{"compound": "Hf5CuSn3", "space_group": "P63/mcm, No. 193", "method": "r²SCAN", "volume per atom [Å³ per atom]": 20}
{"compound": "LaPt3", "space_group": "I41/amd", "system": "(001) surface", "method": "PET-MAD, on a structure that it relaxed and DFT didn't", "E_ads(H) (MLIP relaxation and energy) [eV]": -0.76}
{"compound": "SnSe, doped with 10^19.65 cm⁻³ Na, grown at 700 °C with anion share 1", "method": "HSE (33% exact exchange) defect energies in mass action", "remark": "in holes, at the solubility limit", "log10 of the maximum achievable doping in cm⁻³": 20.15}
{"compound": "Pt(substrate)/Ni3/Re1/Ag1 strained by −0.2%", "method": "spin-polarised PBEsol", "φ [eV]": 4.84, "work of separation of the capping layer [J/m2]": 6.35}
{"compound": "TaNiGe", "space_group": "Pnma, No. 62", "method": "r²SCAN", "volume per atom [Å³ per atom]": 14}
{"compound": "WAlB MAB phase(1 7 0) slab", "method": "r²SCAN", "E_surf [J/m2]": 2.2}
{"compound": "ZnTe, doped with 10^19.9 cm⁻³ As, grown at 1000 °C with anion share 0.3", "method": "r2SCAN", "remark": "in holes, at the solubility limit", "log10 of the maximum achievable doping in cm⁻³": 20.41}
{"compound": "LaCuPb", "space_group": "P63/mmc", "system": "(0001) surface", "method": "r2SCAN+rVV10", "E_surf [J/m2]": 1.3}
{"compound": "Pt3Zn", "space_group": "P2/m, No. 10", "method": "r²SCAN", "net spin moment [μB/atom]": 0.0}
{"compound": "GdPd(1 3 0) slab", "space_group": "Cmcm, No. 63", "method": "PET-MAD", "transition-state energy for N2 dissociation (MLIP energies and geometries) [eV]": 0.15, "E_ads(N2, molecular) (MLIP energies and geometries) [eV]": -1.31, "MLIP energy of adjacent coadsorbed N2 fragments (MLIP-relaxed structures) [eV]": 0.07}
{"compound": "Si: the Si(001) surface with 1 Al and 2 O added, structure 913dd7", "method": "r²SCAN", "energy relative to the starting structure [eV]": 0.10}
{"compound": "MgRh6Ge4", "space_group": "P-6m2, No. 187", "method": "r²SCAN", "volume per atom [Å³ per atom]": 15}
{"compound": "Mn3ZnAl4", "space_group": "P4/nmm, No. 129", "method": "r²SCAN", "E_form [eV atom⁻¹]": -0.2}
{"compound": "Na3Al2(PO4)3", "space_group": "C2/c, No. 15", "system": "gap: G0W0, wavelength: 193, thickness: 500", "method": "r²SCAN", "theoretical EP at the smallest direct gap [eV]": 0.00}
{"compound": "CsTl2I3", "space_group": "Immm, No. 71", "method": "HSE", "theoretical direct gap Eg^dir [eV]": 2.83}
{"compound": "4H-SiC grown at T = 1600 °C with anion share 0.7 and doped with Al to 10^20.7 cm^-3", "method": "r2SCAN", "remark": "in holes, at the solubility limit", "log10 of the maximum achievable doping in cm⁻³": 19.42}